Computed values

| compound | symmetry | case | method | density of states within about 0.2 eV of the Fermi energy [states/eV per atom] |
|---|---|---|---|---|
| Hf2ZrSe2Te4 | P3m1 | ε_[11-20] = +0.8%, uniaxial | DFT-LDA | 0.235 |